Calculations on ScVGe4 (space group F222) with DFT (PBE) yield an electronic density of states near the Fermi level (within about 0.2 eV) of 0.449 states/eV per atom.